First-principles data

4H-SiC (space group P63mc), Be on Si's site next to F on C's site, 4H polytype, charge 0, spin 1/2, on the hexagonal site of Si and the quasi-cubic site of C, about C1 symmetry, nucleus: Si with 3 C at 1.83 to 1.85 Å and 1 F at 1.85 Å, 3.45 Å from the atom with the most spin
functional: PBEsol on HSE06 geometries
remark: this charge is never the stable one; the isotropic part lacks core polarization
Fermi-contact hyperfine coupling a for silicon-29: -11.0 MHz
silicon-29 dipolar hyperfine coupling constant (A∥ − A<sub>iso</sub>)/2: -7.08 MHz